Computed values

tetragonal AlRh2Mg2(1 0 0) slab (P4/mbm), thickness t = 9.4 Å / r2SCAN+rVV10 (remark: doubtful: it includes the strain energy of another functional's geometry) / surface energy: 2.1 J/m²
trigonal GaRu3Ti2 (P-3m1), neutral point defect Ti_Ru (next to 1 Ga, 6 Ru and 7 Ti), 36-site supercell, all Δμ = 0 relative to the elemental phases / r2SCAN+SOC (remark: doubtful: it includes the strain energy of another functional's geometry) / E_f: 1.1 eV
trigonal ZrHfC (P3m1), point defect O_C, 1 of 9 replaced / DFT-HSE06 / substitution energy: -3.1 eV
tetragonal In4PtPdZr2 (P4/mmm) / DFT-HSE06 / density of states within about 0.4 eV of the Fermi energy: 0.354 states/eV per atom